{"compound": "Lu-doped polar orthorhombic Hf0.5Zr0.5O2 (Pca2₁) with Lu on 6.25% of cation sites and charge-compensating vacancies on 1.56% of O sites", "system": "(001) layer under equibiaxial strain of 0%, one Hf15Zr15Lu2O63 special quasi-random cell, domain-wall-free polarization reversal through the tetragonal phase", "method": "PBEsol", "remark": "the same calculation in r2SCAN+rVV10 missed its lab check; real films switch at far lower fields", "intrinsic switching field from the maximum slope of the energy path, forward [MV/cm]": 11.1, "theoretical intrinsic coercivity from the steepest slope of the polarization-reversal path, backward [MV/cm]": 9.1}